We ran ωB97M-V/SMD//B3LYP-D4 on the intermediate in the aqueous cleavage of the P-O bond of PO(OH)2-OPO(OH)2 (a cluster model of phosphosilicate glass) by acid hydrolysis with H3O⁺ (3 further explicit waters, etchant at 1 mol/L, associative path; at this point: adduct) and found that its WBI of the P–O bond to the leaving group is 0.59, its IAO partial charge of the central P is 2.25 e and its IAO charge q(O) of the leaving atom is -0.96 e. When the first transition state in the aqueous cleavage of the P-O bond of PO(OH)2-OSi(OH)3 (a cluster model of phosphosilicate glass) by water (3 further explicit waters, in pure water, associative path; at this point: P-O forms and H transfer) is calculated with ωB97M-V/SMD//B3LYP-D4, the WBI of the P–O bond to the leaving group is 0.56, the IAO partial charge of the central P is 2.19 e, the IAO charge q(O) of the leaving atom is -1.02 e and the WBI of the forming P–O bond is 0.50.